Simulation summary

a free-standing (100) film of 8 cation layers cut from tetragonal (P42/nmc) HfO2, indexed on a 3.6 × 3.6 × 5.2 Å cell, 1×2 cell, bare by r²SCAN+rVV10 (remark: not checked against measurements; it may have no barrier to the lower form; only metastable) -> average cation Bader charge in cation layer 1 (counted from the surface with the higher vacuum level) 2.61 e, average cation Bader charge in cation layer 2 (counted from the surface with the higher vacuum level) 2.64 e, average cation Bader charge in cation layer 3 (counted from the surface with the higher vacuum level) 2.68 e, average cation Bader charge in cation layer 4 (counted from the surface with the higher vacuum level) 2.67 e, average cation Bader charge in cation layer 5 (counted from the surface with the higher vacuum level) 2.68 e, average cation Bader charge in cation layer 6 (counted from the surface with the higher vacuum level) 2.66 e